DFT results

crystal & case & theory & remark & result \\
\hline
amorphous Al2O3 with 7.2 OH per nm² & reaction [C2H5S2]* + MoO2Cl2 → Cl* + [C2H5S2]MoO2Cl at a full inhibitor layer of 1,2-ethanedithiol (bound by ethanedithiol + OH* → C2H5S2* + H2O; 2.7 per nm²), less one molecule per cell,, 1.11 nm² cell & optB88-vdW//r²SCAN+rVV10 & not checked against measurements; one patch of a glass that a learned potential made; the slab has a lower form & apparent barrier (transition state vs. separated reactants) -0.78 eV; activation barrier from the adsorbed state 0.73 eV; reaction energy from the separated reactants to the adsorbed products -1.38 eV; E(separated products) − E(separated reactants) -0.15 eV \\
amorphous Si3N4 with 4.3×10¹⁴ cm⁻² NH2 and 4.3×10¹⁴ cm⁻² NH & reaction N-H* + Mo(NtBu)2(NMe2)2 → N-Mo(NtBu)2(NMe2)* + HNMe2 (Mo(NtBu)2(NMe2)2 = bis(tert-butylimido)bis(dimethylamido)molybdenum) at a full inhibitor layer of acetylacetone (enol) (bound by Hacac + NH2* → C5H7O2* + NH3; 3.4 per nm²), less one molecule per cell,, 1.16 nm² cell & rev-vdW-DF2//r²SCAN+rVV10 & not checked against measurements; from a constrained structure, not a true saddle; its edge-sharing tetrahedra may be unusually reactive; one patch of a glass that a learned potential made; the slab has a lower form & apparent barrier (transition state vs. separated reactants) 2.65 eV; ETS(inhibited) − ETS(uninhibited), each at its best site 2.87 eV \\
a-SiO2 with a surface OH coverage of 4.1 per nm² & reaction Mo(CO)6 → Mo(CO)5* + CO at a full inhibitor layer of butyl(dimethylamino)dimethylsilane (bound by SiMe2(nBu)(NMe2) + H* → SiC6H15* + C2H7N; 2.1 per nm²), 1.45 nm² cell & rev-vdW-DF2//r²SCAN+rVV10 & not checked against measurements; one patch of a glass that a learned potential made; the slab has a lower form & apparent barrier (transition state vs. separated reactants) 1.39 eV; activation barrier from the adsorbed state 1.78 eV; ETS(inhibited) − ETS(uninhibited), each at its best site 0.87 eV; reaction energy from the separated reactants to the adsorbed products 1.07 eV; E(separated products) − E(separated reactants) 1.08 eV \\
clean W(110) & reaction Hf(NMe2)4 → Hf(NMe2)3* + NMe2* (Hf(NMe2)4 = tetrakis(dimethylamido)hafnium) at a full inhibitor layer of methanesulfonic acid (bound by MeSO3H → CH3SO3* + ½ H2; 6.1 per nm²), 1.48 nm² cell & optB88-vdW//r²SCAN+rVV10 & not checked against measurements; an inhibitor lifts off the surface, over an unknown barrier; from a constrained structure, not a true saddle; includes a rearrangement of the surface; the inhibitors move aside, over an unknown barrier & apparent barrier (transition state vs. separated reactants) 3.04 eV; activation barrier from the adsorbed state 4.00 eV; ETS(inhibited) − ETS(uninhibited), each at its best site 6.01 eV \\
amorphous HfO2 surface with OH groups at a density of 6.7 nm⁻², following the adsorption step Ru(DMBD)(CO)3 → Ru(DMBD)(CO)2* + CO & reaction Ru(dmbd)(CO)2* + H2 → Ru(dmbd)(CO)2(H2) (which leaves the surface), 1.19 nm² cell & ωB97M-V//r²SCAN+rVV10 & not checked against measurements; a lower path may exist; one patch of a glass that a learned potential made; the precursor's own reaction is doubtful; the reference surface relaxed to a lower form; the saddle may be that of another motion & apparent barrier (transition state vs. separated reactants) 0.52 eV \\
clean Ru(0001) & reaction C4H10O3P* + H2O → BuPO3H2 + OH* at a full inhibitor layer of butylphosphonic acid (bound by BuPO3H2 → PC4H10O3* + ½ H2; 5.7 per nm²), 1.57 nm² cell & r²SCAN+rVV10 & this method missed its lab check on layers' densities and losses; a higher saddle may lie on the way; a lower path may exist & apparent barrier (transition state vs. separated reactants) 1.11 eV \\
phosphosilicate glass with one P to eight Si (modelled as Si32P4O74) & reaction Si-O + H2O → Si-OH + H-O of one molecule with one Si-O bond, at one 1.62 Å bond picked as typical, with the attacked Si bonded to 4 O, and the leaving O to 2 Si at an angle of 148° to the bond & rev-vdW-DF2 on r²SCAN+rVV10 geometries & barely checked against measurements; the glass is a bond-switching model; probably about 0.2 eV too low, to judge by coupled cluster on molecules & ΔE‡ (relative to the separated gas molecule and glass) 1.40 eV; ΔE‡ relative to the molecule's lowest minimum beside the bond 1.52 eV \\
bare Mo(110) & reaction Ru(tmm)(CO)3 → C7H5O3Ru* + H* (by C-H scission; Ru(tmm)(CO)3 = tricarbonyl(trimethylenemethane)ruthenium) at a full inhibitor layer of acetylacetone (enol) (bound by Hacac → C5H7O2* + ½ H2; 3.3 per nm²), 1.54 nm² cell & rev-vdW-DF2//r²SCAN+rVV10 & not checked against measurements & apparent barrier (transition state vs. separated reactants) 2.74 eV; activation barrier from the adsorbed state 3.18 eV; ETS(inhibited) − ETS(uninhibited), each at its best site 7.34 eV; reaction energy from the separated reactants to the adsorbed products 1.91 eV \\
clean Cu(111) & reaction HfCp(NMe2)3 → C11H22HfN3* + H* (by C-H scission; HfCp(NMe2)3 = (cyclopentadienyl)tris(dimethylamido)hafnium) at a full inhibitor layer of diethyl sulfide (bound by Et2S → C4H9S* + ½ H2; 2.7 per nm²), less one molecule per cell,, 1.48 nm² cell & r²SCAN+rVV10 & not checked against measurements; an unconfirmed saddle & apparent barrier (transition state vs. separated reactants) -0.13 eV; activation barrier from the adsorbed state 0.86 eV; ETS(inhibited) − ETS(uninhibited), each at its best site 0.51 eV \\
clean (100)-oriented TiN surface & reaction Mo(PhEt)2 → C16H19Mo* + H* (by C-H scission, on the surface's metal atoms; Mo(PhEt)2 = bis(ethylbenzene)molybdenum) at a full inhibitor layer of butanethiol (bound by BuSH → C4H9S* + ½ H2; 5.6 per nm²), less one molecule per cell,, 1.78 nm² cell & rev-vdW-DF2//r²SCAN+rVV10 & not checked against measurements; a structure isn't fully relaxed; from a constrained structure, not a true saddle; the reference layer relaxed to a lower form & apparent barrier (transition state vs. separated reactants) 3.02 eV; ETS(inhibited) − ETS(uninhibited), each at its best site 2.83 eV \\